Calculated properties

Task: estimate the r2SCAN-D4/SMD//B3LYP-D4 result for the aqueous cleavage of the Si-Ge bond of SiH2(GeH3)-GeH3 (a cluster model of SiGe) by water (3 further explicit waters, in pure water, associative path) (remark: this method missed its lab check; ωB97M-V's barriers for Ge and SiGe are far above those from measured etch rates).
Answer: ΔG‡ at 25 °C (maximum rise in G from the reactants or any prior minimum) 108.4 kJ mol⁻¹ and log10 of the pseudo-first-order Eyring rate constant per bond in s⁻¹ at 25 °C in pure water -6.2

Q: What does LC-ωPBE-D3(BJ)/SMD//B3LYP-D4 give for aqueous acid attack by H3O⁺ on cluster-modeled GeO2 (GeCl(OH)2-OGeH3) with hydrolytic Ge-O bond rupture (3 further explicit waters, etchant at 1 mol/L, associative path) (remark: this method missed its lab check)?
A: The ΔG‡ at 25 °C (maximum rise in G from the reactants or any prior minimum) is 58.0 kJ mol⁻¹ and the common logarithm of the transition-state theory (TST) rate per bond per second in 1 molar etchant at 25 °C is 2.6.

Task: estimate the ωB97M-V/SMD//B3LYP-D4 result for the aqueous cleavage of the Ge-H bond of GeH(GeH3)2-H (a cluster model of germanium) by HF (2 further explicit waters, etchant at 1 mol/L, direct path with no adduct) (remark: this method missed its lab check; ωB97M-V's barriers for Ge and SiGe are far above those from measured etch rates).
Answer: ΔG‡ at 25 °C (maximum rise in G from the reactants or any prior minimum) 153.7 kJ mol⁻¹, common logarithm of the transition-state theory (TST) rate per bond per second in 1 molar etchant at 25 °C -14.1 and Eyring log(k2/M⁻¹ s⁻¹) per bond at 25 °C and infinite dilution -14.1

Task: estimate the LC-ωPBE-D3(BJ)/SMD//B3LYP-D4 result for the aqueous cleavage of the Si-N bond of SiF3-N(SiH3)2 (a cluster model of silicon nitride) by H2SO4 (3 further explicit waters, etchant at 1 mol/L, its parts already together, associative path) (remark: this method missed its lab check; ωB97M-V's Si-N barriers are far below those from measured etch rates).
Answer: ΔG‡ at 25 °C (maximum rise in G from the reactants or any prior minimum) 52.4 kJ mol⁻¹ and log10 of the per-bond transition state theory rate in s⁻¹ at 25 °C with 1 M preformed etchant complex 3.6